When the recoil ejection of W from the surface of initially clean W(110) with 3.5 O atoms added per nm² (out-of-plane outward kick to W, recoil energy 12.17 eV, surface bonds 10 W-W and 1 W-O, 1.15 Å below the highest atom, 0.85 nm² cell, T 0 K, one MD run) is calculated with r2SCAN molecular dynamics, the W restoring force (t = 155.31 fs) is 1.69 eV/Å, the W restoring force (t = 209.31 fs) is 0.54 eV/Å and the W restoring force (t = 275.31 fs) is 0.27 eV/Å.
When the recoil ejection of W from the surface of bare WC(0001), ending in W (kick along the outward normal to the W atom, which has 3 W-C bonds to the surface and is outermost, 0.88 nm² cell at 0 K, one trajectory after a recoil of 13.21 eV) is calculated with r2SCAN molecular dynamics, the W restoring force (t = 173.84 fs) is 1.11 eV/Å, the W restoring force (t = 231.03 fs) is 0.44 eV/Å and the W restoring force (t = 303.81 fs) is 0.24 eV/Å.